DFT results

MACE-MPA-0 (machine-learned potential) gives a (100)-oriented surface of tetragonal HfO2 (5.4 Å film) a specific surface energy of 1.63 J/m2.
SCAN predicts that a (100)-oriented surface of tetragonal GaPO4 [I-4] (7.4 Å film) (remark: doubtful: it includes the strain energy of another functional's geometry) has a specific surface energy of 1.04 J/m2.
DFT (LDA) predicts that a (0001)-oriented surface of gray antimony (Sb) (7.4 Å film) has a specific surface energy of 0.35 J/m2.
DFT-PBE gives a (100)-oriented surface of monoclinic ordered W0.6Mo0.4 [C2/m] (7.0 Å film) a specific surface energy of 3.60 J/m2.
DFT-PBEsol predicts that a (100)-oriented surface of orthorhombic ScTaB2 [Pmn21] (7.8 Å film) has a specific surface energy of 2.90 J/m2.
PET-OMat-S (machine-learned potential) predicts that a (11-20)-oriented surface of rhombohedral V2MnCoSb2 [R3m] (6.2 Å film) has a specific surface energy of 1.46 J/m2.
rigid-ion Morse (force field) gives a (001)-oriented surface of Ruddlesden-Popper Ba2ZrO4 [I4/mmm] (20.2 Å film) a specific surface energy of 0.62 J/m2.
DFT-PBE gives a (100)-oriented surface of orthorhombic TiSiO4 [Cmmm] (12.5 Å film) (remark: doubtful: it includes the strain energy of another functional's geometry) a specific surface energy of 0.54 J/m2.
DFT-PBE gives a (010)-oriented surface of monoclinic ordered Zr0.5Ti0.5S2 [P21/m] (3.7 Å film) a specific surface energy of 0.19 J/m2.
DFT-PBEsol predicts that a (11-20)-oriented surface of rhombohedral ScNbC2 [R-3m] (9.5 Å film) has a specific surface energy of 3.18 J/m2.
DFT-PBEsol gives a (010)-oriented surface of orthorhombic FeNiB2 [Amm2] (7.1 Å film) a specific surface energy of 3.32 J/m2.
PBE+D3 predicts that a (100)-oriented surface of orthorhombic PbSi2C3 [Imm2] (4.9 Å film) (remark: doubtful: it includes the strain energy of another functional's geometry) has a specific surface energy of 2.02 J/m2.
DFT-PBEsol predicts that the (110) surface of HfTiGe2Si2 [F222] (8.6 Å film) has a specific surface energy of 2.08 J/m2.
DFT-PBE gives a (11-20)-oriented surface of rhombohedral ordered Mg0.5Zn0.5O [R-3m] (9.0 Å film) (remark: doubtful: it includes the strain energy of another functional's geometry) a specific surface energy of 1.69 J/m2.
SCAN gives a (100)-oriented surface of orthorhombic ZrGe2SiO8 [Cmmm] (9.3 Å film) (remark: doubtful: it includes the strain energy of another functional's geometry) a specific surface energy of 1.15 J/m2.
DFT-PBE predicts that a (101)-oriented surface of TlSe-type InTe (5.5 Å film) has a specific surface energy of 0.10 J/m2.
LAK predicts that a (11-20)-oriented surface of trigonal Al2NP [P3m1] (3.5 Å film) (remark: doubtful: it includes the strain energy of another functional's geometry) has a specific surface energy of 0.37 J/m2.
PET-OMAD-S+D3(BJ) (machine-learned potential) gives a (10-10)-oriented surface of wurtzite InAs [P63mc] (3.7 Å film) a specific surface energy of 0.64 J/m2. Experimentally, InAs (F-43m) has a surface energy of 0.43 J/m² (single crystal, (110) face, indentation).
SCAN gives a (110)-oriented surface of zinc-blende GaSb [F-43m] (13.0 Å film) (remark: doubtful: it includes the strain energy of another functional's geometry) a specific surface energy of 0.60 J/m2.
DFT-PBEsol gives a (11-20)-oriented surface of rhombohedral InAlAsSb [R3m] (4.3 Å film) a specific surface energy of 0.42 J/m2.
PET-OMat-S (machine-learned potential) gives the (10-10) surface of RhCo [R-3m] (3.8 Å film) a specific surface energy of 2.26 J/m2.
DFT-PBEsol gives a (001)-oriented surface of monoclinic InScO3 [C2/m] (6.6 Å film) a specific surface energy of 0.75 J/m2.
DFT-r2SCAN predicts that the (100) surface of Fe2GeSi [P21] (4.6 Å film) (remark: doubtful: it includes the strain energy of another functional's geometry) has a specific surface energy of 1.18 J/m2.
PBE+D3 predicts that a (11-20)-oriented surface of rhombohedral Ga3Al2P2As3 [R3m] (4.0 Å film) (remark: doubtful: it includes the strain energy of another functional's geometry) has a specific surface energy of 0.71 J/m2.